PbAl₂ZrO₆ (R32), pressurized to 4.5 GPa by GLLB-SC => computed smallest valence-to-conduction band gap at the same k-point 4.378 eV
CuInO₂ (R3̄m), pressurized to 20 GPa by PET-OMAD-S (machine-learned potential) => V/N 10 Å^3/atom
rock-salt GaN (Fm3̄m) by HSE06 => computed band gap E_g 1.9 eV [lab value: GaN (hexagonal): band gap = 3.51 eV (direct, extrapolated to 0 K)]
body-centered cubic Au by r²SCAN+rVV10 => mean Fermi velocity ⟨v_F⟩ 14.70 10⁵ m/s, elastic stiffness coefficient c11 153.8 GPa, elastic stiffness coefficient c12 163.3 GPa, elastic stiffness coefficient c44 60.73 GPa